Simulation summary

Ti2TaNbN4 (space group I4/mmm) | MACE-MPA-0 (machine-learned potential) | minimum optical phonon frequency ω_min at the Γ point (imaginary modes negative) 33.15 cm⁻¹
AgCoZnGa (space group F-43m) | HSE06 | minimum optical phonon frequency ω_min at the Γ point (imaginary modes negative) 135.6 cm⁻¹
ScBrCl2 (space group P1) | PET-OMAD-S+D3(BJ) (machine-learned potential) | largest normal-mode wavenumber at the simulation cell's Brillouin-zone center 344.9 cm⁻¹ | E_mix (ref. ScBr3 and ScCl3, both R-3) 2.767 meV atom⁻¹
BaMg2As2 (space group C2/m) | PET-OMAD-S (machine-learned potential) | G_Hill 32.46 GPa | Hill-averaged Young's modulus 79.08 GPa | ν (Hill average) 0.218 | longitudinal wave velocity of the polycrystalline aggregate 4.626 km/s | polycrystalline shear wave velocity 2.777 km/s | elastic Debye temperature θ_D 306.8 K